Q: What does DD-r²SCAN give for the C_O–La_Hf complex in baddeleyite-type HfO₂ (at the O site with 4 Hf neighbors (average distance 2.20 Å), spin moment 0 μB in the -1 charge state and 1 μB in the -2 charge state, with the -1 charge state in a metastable structure) (remark: a lower electronic state was found; the host also self-traps holes; such barriers missed their lab check, and real ones can be far lower)?
A: The classical barrier for hole capture at charge state -2 (configuration-coordinate diagram) is 1.45 eV and the Eb (Marcus), hole capture, q = -2 is 1.28 eV.

Task: estimate the r²SCAN+rVV10 result for h-BN-like Zn₀.₆₇Mg₀.₃₃O with 16.7% Sr substitution on the cation sublattice, layers constrained to be planar (fully relaxed, single Zn₂₄Mg₁₆Sr₈O₄₈ SQS) (remark: not checked against measurements).
Answer: relative energy with respect to the wurtzite phase 64.5 meV per formula unit

Task: estimate the optB86b-vdW on r²SCAN geometries result for Ni migration by the vacancy mechanism in ZrSi2 (Cmcm) (on Si's site, paired with a vacancy of Si, axes c < a < b) (remark: the same calculation in r2SCAN missed its lab check).
Answer: Q at fixed vacancy concentration 1.31 eV

Task: estimate the DFT (r2SCAN) result for polar o-ZrO₂ with 18.8% of the cations replaced by Tb and 4.69% of the O sites left vacant as compensation (fully relaxed, single Zr₂₆Tb₆O₆₁ SQS) (remark: the polar phase is strongly distorted; a more distorted form of the stress-free polar phase is lower).
Answer: mean static dielectric constant at fixed strain 28.5, static dielectric constant along the long a axis at fixed strain 23.7, clamped static relative permittivity along b 27.4 and εcc(0) at fixed strain, c being the polar axis 34.4

Q: What does LC-ωPBE-D3(BJ)/SMD//B3LYP-D4 give for the aqueous cleavage of the Si-C bond of Si(CH3)(OH)2-CH3 (a cluster model of a low-k organosilicate) by HF (3 further explicit waters, etchant at 1 mol/L, an alternative to the lowest path found, dissociative path) (remark: this method missed its lab check; rough, as a constrained structure stands in for a saddle)?
A: The Gibbs energy of activation at 25 °C taken as the largest increase from the reactants or any preceding minimum is 168.8 kJ mol⁻¹.

Q: What does optB86b-vdW give for a bilayer of PtSSe (S-Pt-Se from the bottom) on GaS midway between AbbA BaC and AbbA CbA stacking (sites lettered from the bottom, anions in capitals, strained to a common lattice) (remark: not checked against measurements)?
A: The potential step ΔV (upper minus lower vacuum) is 561.1 mV.

Q: What does hybrid DFT (HSE06) give for a near-interface H interstitial at HfO₂ on GaN(0001) (interface 1: Ga-polar GaN (0001) vs. amorphous HfO₂, site 1.3 Å inside the HfO₂, bonded to 1 O when charged +1, to 2 Hf when charged -1, Fermi level at the GaN valence-band top, with respect to H₂ molecules) (remark: one site in one model; the H stays a proton, with its electrons on the stack's own atoms; not checked against measurements)?
A: The ΔHf (q = 0) is 1.25 eV.

Task: estimate the DD-r²SCAN result for the N_O–Na_Zn complex in wurtzite ZnO (P6₃mc) (energetically preferred configuration in each charge state) (remark: not checked against measurements).
Answer: relaxation volume at charge -1, Fermi level at the top of the valence band 6.3 Å^3, relaxation volume for q = -1, EF at the CBM 3.8 Å^3, dΔE_f/dε for (001) in-plane biaxial strain (positive in tension), q = -1, εF = 0 at the VBM -92 meV/% and first derivative of the defect formation energy with respect to tensile strain, [100] uniaxial stress, q = -1, Fermi level pinned at the top of the valence band -25 meV/%

Task: estimate the rev-vdW-DF2//r²SCAN+rVV10 result for the reaction Pd(hfac)* + Cl* + Hhfac(g) → Pd(hfac)2* + HCl(g) at a top Pd atom (originally bonded to 4 Cl) on α-PdCl₂(110) slab (cell area 1.55 nm²) (remark: not checked against measurements; a state may be metastable).
Answer: ΔE_rxn for the ligand-uptake step 0.73 eV

Task: estimate the r²SCAN with half a core hole result for an O atom (neighbours Ga at 1.85 Å (which has 4 O), In at 2.15 Å (6 O), In at 2.17 Å (5 O), In at 2.31 Å (6 O)) in amorphous indium gallium zinc oxide with an atomic ratio of In:Ga:Zn = 10:1:1 (non-defective cell, melt-quench realization 5, spectrum broadened by 1 eV, photon energies calibrated using the experimental ZnO peak) (remark: such values missed their lab check; a learned potential made the glass).
Answer: O K-edge XANES onset energy at σ = 0.25 Mb 531.90 eV, normalized first moment of the O K-edge XAS spectrum over 528–548 eV 538.94 eV, O K-edge XANES peak energy (peak 1 of 3) 534.4 eV, O K-edge absorption peak energy (2nd of 3 peaks) 538.2 eV and O K-edge absorption peak energy (3rd of 3 peaks) 540.5 eV

Task: estimate the DFT (r2SCAN) result for substitutional C on the Ga site near the interface of Si₃N₄ on the polar faces of GaN (distance from interface 1 0.5 Å, within GaN, (0001) Ga-face in contact with Si₃N₄) (remark: one site in one model; a metastable level in HSE06; includes a wider rearrangement of the stack; the same calculation in HSE06 missed its lab check).
Answer: energy of the 0/-1 transition level relative to the valence-band edge of GaN 2.04 eV

Q: What does PBEsol with a finer k-mesh on r²SCAN+rVV10 geometries give for a wurtzite Al₀.₆₇Sc₀.₃₃N(0001) film sandwiched between two Pt(111) electrodes under short-circuit boundary conditions (8 cation planes thick, ordered alloy with zigzag chains of the rarer cation, fcc Pt strained to fit the film, abrupt single-domain model, with Ru in place of the metal of the electrode's first plane at its top interface) (remark: not checked against measurements; an electrode reconstructed)?
A: The net energy change on reversing the polarization from down to up is 1.36 J/m^2.

Task: estimate the PBEsol on rescaled r²SCAN geometries result for an additional F atom in a-Ru₇₂B₂₈ (in one cell, at the highest saddle of the easiest endless path, with nearby atoms B 1.89, Ru 2.11, Ru 2.22, Ru 2.27, Ru 2.28 Å away, without zero-point energy) (remark: not checked against measurements; for H in metallic glasses such barriers are mostly above the measured ones; a learned potential made the glass).
Answer: permeation activation energy (per atom, referenced to gas-phase F₂) 1.72 eV

Q: What does LAK on r²SCAN geometries give for an O atom (bonded to 3 In at 2.03 to 2.14 Å) in amorphous In-Ga oxide (In:Ga = 1:2) (defect-free, quenched sample 7) (remark: such values missed their lab check; a learned potential made the glass)?
A: The ¹⁷O NMR quadrupolar coupling parameter C_Q is 4.24 MHz.

Q: What does HSE06//r²SCAN+rVV10 give for the reaction HCl(g) → Cl(surface) + 1/2 H2(g) on rearranged form of bare β-Si3N4(0001), after adsorbing 5.3 Cl per nm² (1.50 nm² cell) (remark: not checked against measurements; a rebuilt layer, which a real surface needn't reach; its edge-sharing tetrahedra may be unusually reactive)?
A: The ΔEr averaged over coverage from 0 to this value is -1.16 eV.

Task: estimate the r²SCAN on HSE06 geometries result for the Al_Zr–Sc_Zr complex in monoclinic ZrO₂ (charge -1, spin 1/2, about C1 symmetry, nucleus: Zr with 7 O at 2.05 to 2.30 Å, 4.76 Å from the atom with the most spin) (remark: this charge is never the stable one; the isotropic part lacks core polarization; in a test radical the isotropic part was over 25% off the all-electron value).
Answer: ⁹¹Zr anisotropic hyperfine coupling constant b (A∥ = a + 2b) -0.56 MHz

Task: estimate the LAK on r²SCAN geometries result for V-doped InGaZnO₄ (R3m, 11.1% of Ga sites substituted, 1.4×10²¹ cm⁻³) (crystal with separate Ga and Zn layers, neutral dopants in a periodic supercell, undoped r2SCAN lattice parameters, Cs site symmetry, without SOC) (remark: not checked against measurements; another form is close in energy, and other methods may prefer it).
Answer: calculated mean in-gap impurity-band position ⟨EIB⟩ − E_VBM (majority spin) 1.84 eV, calculated bottom of the majority-spin impurity band in the band gap, measured from the valence band maximum 1.82 eV, calculated top of the majority-spin in-gap impurity band relative to the VBM 1.85 eV, electron filling of the in-gap majority-spin dopant band 100 %, V site-projected character of the majority-spin impurity band (IB) within the bandgap 81 % and contribution from the neighbours of V to the impurity band in the band gap (majority spin) 12 %

Task: estimate the optB88-vdW//rev-vdW-DF2 result for SiCl₄* → SiCl₃* + Cl* on CoSi(100) (Co/Si-terminated) with 0.6 nm⁻² of preadsorbed 1,4-diisopropyl-1,4-diazabutadiene (1.56 nm² cell, iPr-dad: 1,4-diisopropyl-1,4-diazabutadiene) (remark: the same calculation in rev-vdW-DF2 missed its lab check on clean surfaces' barriers; DFT didn't follow the whole path; the clean surface's cell may differ in width).
Answer: difference in gas-referenced transition-state energy between the covered and clean surfaces (covered − clean) -0.36 eV

Q: What does DFT (r2SCAN) give for the point defect Tiᵢ in zinc-blende AlAs (in the energetically most favorable arrangement on its migration route) (remark: not checked against measurements)?
A: The principal value of the isotropic elastic dipole tensor, P, for q = +1 and EF = E_VBM (positive = expansive) is 4.3 eV.

Q: What does r²SCAN+rVV10 give for the etch step COF2(g) → COF (on 1 As) + F (on 1 In) (COF2 breaking its C-F bond) on bare InAs(110) (1.57 nm² cell) (remark: not checked against measurements)?
A: The energy of adsorption before the reaction step (negative if bound) is -0.50 eV and the reaction energy from the separated reactants to the product is -1.00 eV.

Q: What does LAK on r²SCAN geometries give for a Ga atom (bonded to 4 O; to 5 O without the defect; 3.98 Å from the defect) at interstitial H (charge -1; as H on metal; nearest metals Ga at 1.8 Å, In at 1.9 Å, Zn at 3.0 Å, In at 3.4 Å and In at 3.4 Å) in amorphous In-Ga-Zn oxide (In:Ga:Zn = 3:1:1) (remark: such values missed their lab check; a learned potential made the glass; usually not the lowest form at this charge)?
A: The ⁷¹Ga C_Q is -13.7 MHz.

Q: What does DFT (r2SCAN) give for CeO₂ (Fm3̄m) (cubic fluorite phase, [100] tensile loading, zero lateral and shear stresses) (remark: run without spin, though a magnetic state lies lower at the highest stress; past the first instability in r2SCAN)?
A: The Cauchy stress at 37.5% tensile strain is 74.4 GPa, the Cauchy stress at 40% tensile strain is 75.6 GPa, the Cauchy stress at 42.5% tensile strain is 76.6 GPa, the Cauchy stress at 45% tensile strain is 77.1 GPa, the Cauchy stress at 47.5% tensile strain is 77.2 GPa and the Cauchy stress at 50% tensile strain is 77.0 GPa.

Q: What does HSE06 on r²SCAN geometries give for an O atom (bonded to 1 In and 3 Zn; 3.87 Å from the defect) at an O vacancy with one H 2.4 Å away (charge -1; as H on metal; the missing O was bonded to 1 In and 3 Zn; the metals nearest to the vacant site are In at 1.7 Å, Zn at 1.8 Å, Zn at 2.0 Å, Zn at 2.3 Å and In at 3.3 Å) in amorphous oxide of In and Zn in the atomic ratio 1:3 (remark: such values missed their lab check; a learned potential made the glass; it may ionize in a larger cell; metals trap two of the electrons, and in HSE06 such forms are almost never as stable as charge +1; the sign means little, as η is near 1)?
A: The ¹⁷O NMR quadrupolar coupling parameter C_Q is 2.17 MHz.

Task: estimate the optB86b-vdW on r²SCAN geometries result for Cd migration by the vacancy mechanism in NiAl (Pm-3m) (on Ni's site, paired with a vacancy of Ni) (remark: not checked against measurements).
Answer: solute–vacancy binding enthalpy at 0 K (positive when the pair is bound) 0.12 eV

Q: What does HSE06-D3(BJ)//r²SCAN+rVV10 give for the etch step CHF3(g) → CHF2 (on 1 S) + F (on 1 Zn) (CHF3 breaking its C-F bond) on bare zinc-blende ZnS(110) (1.22 nm² cell) (remark: not checked against measurements)?
A: The energy of adsorption before the reaction step (negative if bound) is -0.29 eV and the reaction energy from the separated reactants to the product is 0.49 eV.

Q: What does r²SCAN+rVV10 give for the removal of one surface atom as GeH2(g) on 9.8 H atoms nm⁻² on initially bare Si₀.₅Ge₀.₅(100) with p(2×2) buckled dimers (cell area 1.23 nm²) (remark: not checked against measurements; a rebuilt layer, which a real surface needn't reach; an upper bound; one random arrangement of the alloy)?
A: The minimum removal energy over the sites sampled, any ligands coming from the surface is 3.98 eV.

Q: What does RPBE//r²SCAN+rVV10 give for the etch step (*O)2SiF2 + HF(g) + H2O(g) → (*O)SiF3 + *OH + H2O(g) (HF breaking the Si-O back bond, with H2O as the proton's relay) on F/SiO₂(0001) (α-quartz, F coverage 9.7 nm⁻²) (in-plane cell area of 1.44 nm²) (remark: not checked against measurements; a better way to the gas may need less; a state may be no true minimum)?
A: The desorption energy E_des of the volatile product is 0.20 eV.

Q: What does rev-vdW-DF2//r²SCAN+rVV10 give for the reaction Zr(NMe2)3* + F* + HNMe2(g) → Zr(NMe2)4* + HF(g) at a top Zr atom (originally bonded to 6 F) on amorphous ZrF4 (1.39 nm² cell) (remark: not checked against measurements; a state may be metastable; one site of one small amorphous model)?
A: The ΔE_rxn for the ligand-uptake step is 2.00 eV.

Q: What does BEEF-vdW on rev-vdW-DF2 geometries give for an ordered monolayer of the thiol C18H38S (R-SH → RS* + H*, R = octadecyl, H* on a surface anion) on bare hexagonal La2O3(0001) (4.99 molecules per nm², 2 per cell) (remark: not checked against measurements; includes a rearrangement of the surface)?
A: The monolayer formation energy per molecule from the uncoated substrate and the vapor (negative values favorable) is -0.57 eV.

Task: estimate the DFT (PBEsol) result for ZnSe (F4̄3m) (under [111] uniaxial tensile stress) (remark: the same calculation in r2SCAN missed its lab check).
Answer: tensile σ_ideal (first true-stress peak) 10.6 GPa

Q: What does PBEsol ΔSCF on r²SCAN+rVV10 geometries give for an F atom (bonded to C) of intact adsorbed CF on Ru(0001), with a quarter layer of O in hcp hollows (2×2) (coverage 0.99 per nm²) (remark: its lab check passed, but had no case like this; at best metastable, as a reacted form is lower)?
A: The BE(F 1s) relative to the Fermi edge with single-line experimental calibration is 685.76 eV.

Q: What does r²SCAN+rVV10 give for o-Hf₀.₅Zr₀.₅O₂ (Pca2₁, polar) (epitaxially strained to the (101) plane of the polar phase at 0% biaxial strain, in its own lowest-energy orientation, single Hf₁₆Zr₁₆O₆₄ SQS)?
A: The V per cation is 33.49 Å^3 and the average in-plane normal stress, (σ1 + σ2)/2, tension positive is -0.1 GPa.